Calculated properties

PBE+D3(BJ) predicts that Te substituting for Br (site 2 of 2) in SbBr3 in C2/m (1 in 24) has a net spin moment of the cell of 1 μB and a largest spin moment on one atom of 0.407 μB.
PBEsol predicts that N at the O position (next to 1 Ga and 2 Sc) in GaScO₃ in C2/m (dopant: N, 5.56%) has a net spin moment of the cell of 1 μB and a largest spin moment on one atom of 0.528 μB.
LDA gives a neutral N-site vacancy (site 2 of 2) in phenacite-type Ge₃N₄ (28 atoms per supercell) (remark: doubtful) a net spin moment of the cell of 0.404 μB and a largest spin moment on one atom of 0.047 μB.
PBEsol predicts that Sb substituting for S (site 2 of 3) in Mg7S6Se in Imm2 (8.33% Sb) (remark: doubtful: the k-mesh, or the interpolation on it, may be too coarse) has a net spin moment of the cell of 0.334 μB and a largest spin moment on one atom of 0.085 μB.
PBEsol gives N at the O position (next to 1 Hf and 1 Zr) in ZrHfBa₂O₆ in P4/mmm (dopant: N, 8.33%) a net spin moment of the cell of 1.001 μB and a largest spin moment on one atom of 0.495 μB.
PBEsol predicts that S at the F position in PdF2-type MgF₂ (substitution level 1/16) has a net spin moment of the cell of 0.999 μB and a largest spin moment on one atom of 0.484 μB.
PBEsol predicts that a neutral Cs-site vacancy (12-fold site) in NbCs₃O₈ in I4̄2m (48 atoms per supercell) has a net spin moment of the cell of 1 μB and a largest spin moment on one atom of 0.068 μB.
revPBE gives Ti substituting for Sb (6-fold site) in a sheet of Bi2Sb2S3Te3 (1 in 4) (remark: doubtful) a net spin moment of the cell of 1 μB.
PBEsol gives B substituting for C in Na2PdC2 in P-3m1 (1 in 12) (remark: doubtful) a net spin moment of the cell of 0.999 μB and a largest spin moment on one atom of 0.244 μB.
r2SCAN predicts that a neutral P-site vacancy (site 5 of 7) in Al₆InP₇ in Cm (42 atoms per supercell) (remark: doubtful) has a net spin moment of the cell of 1 μB.
PBE gives Hg at the In position in AlGaIn₂O₆ in P6̄m2 (substitution level 1/6) a net spin moment of the cell of 1 μB and a largest spin moment on one atom of 0.136 μB.
LDA predicts that Hf at the Ta position in ordered Ta₀.₅Nb₀.₅Co₂ in F4̄3m (substitution level 1/4) (remark: doubtful: the run may have ended in a false, metastable or unconverged electronic or spin state) has a net spin moment of the cell of 1.012 μB and a largest spin moment on one atom of 0.066 μB.
r2SCAN gives Be at the B position (site 1 of 2) in BN in P3m1 (25% Be doping, +1% biaxial strain in the (0001) plane) (remark: doubtful: the moment doesn't fit the electron count, so bands are partly filled on this k-mesh) a net spin moment of the cell of 0.889 μB and a largest spin moment on one atom of 0.599 μB.
rVV10 gives Se substituting for I (site 1 of 5) in Pb3BrI5 in P3m1 (1 in 20) a net spin moment of the cell of 1 μB and a largest spin moment on one atom of 0.296 μB.
PBEsol gives Pb substituting for In in CuPt-ordered InAlP2 in R3m (1 in 7) a net spin moment of the cell of 0.911 μB and a largest spin moment on one atom of 0.109 μB.
PBE+D3(BJ) predicts that a neutral Br antisite on the Pb site (next to 3 Br and 3 I) in ordered PbBr₀.₅I₁.₅ in P3m1 (24 atoms per supercell) (remark: doubtful: the moment doesn't fit the electron count, so bands are partly filled on this k-mesh) has a net spin moment of the cell of 0.858 μB and a largest spin moment on one atom of 0.181 μB.